formula, theory, most stable charge with Fermi level in mid gap [e]
substitutional defect Au_W in an unsupported 2H-WS2 sheet one monolayer thick, rev-vdW-DF2, 0.00